First-principles data

crystal; symmetry; method; result
HfTaCAs; P-6m2, No. 187; r2SCAN; "nearest-neighbour Ta–C distance 2.26 Å; nearest-neighbour Hf–C distance 2.30 Å; nearest-neighbour Ta–As distance 2.65 Å; nearest-neighbour Hf–As distance 2.70 Å"
CmMnSbO; P4/nmm, No. 129; r2SCAN; "shortest Cm–O bond length 2.35 Å; nearest-neighbour Mn–Sb distance 2.71 Å"
ScPt2In7; I4/mmm, No. 139; r2SCAN; "nearest-neighbour Pt–In distance 2.73 Å; NN In–In separation 3.15 Å; nearest-neighbour Sc–In distance 3.16 Å"
Rb4GeO4; P21/c; r2SCAN; "nearest-neighbour Ge–O distance 1.77 Å; nearest-neighbour Rb–O distance 2.70 Å"
Na2CaNpBr8; P2/m; r2SCAN+rVV10; "nearest-neighbour Np–Br distance 2.75 Å; nearest-neighbour Ca–Br distance 2.77 Å; nearest-neighbour Na–Br distance 2.81 Å"
Pr2Mn3Cu9P7; P-6, No. 174; r2SCAN; "nearest-neighbour Cu–P distance 2.33 Å; nearest-neighbour Mn–P distance 2.47 Å; nearest-neighbour Pr–P distance 2.97 Å"
Mg3Pd4Sn2; P-3m1, No. 164; r2SCAN; "nearest-neighbour Mg–Pd distance 2.73 Å; nearest-neighbour Pd–Sn distance 2.78 Å"
BaYPuO6; P-31c, No. 163; r2SCAN; "nearest-neighbour Pu–O distance 2.00 Å; nearest-neighbour Y–O distance 2.26 Å; nearest-neighbour Ba–O distance 2.72 Å"
TbNiGe; Pnma, No. 62; r2SCAN; "nearest-neighbour Ni–Ge distance 2.44 Å; nearest-neighbour Tb–Ni distance 2.90 Å"
Mg4SnS6; Cc, No. 9; r2SCAN; "nearest-neighbour Sn–S distance 2.34 Å; nearest-neighbour Mg–S distance 2.45 Å"
Y4PS3; Pm-3m, No. 221; r2SCAN; "nearest-neighbour Y–P distance 2.78 Å; nearest-neighbour Y–S distance 2.78 Å"
K2NaAs; P63/mmc, No. 194; r2SCAN+rVV10; "nearest-neighbour Na–As distance 3.06 Å; NN K–K separation 3.43 Å"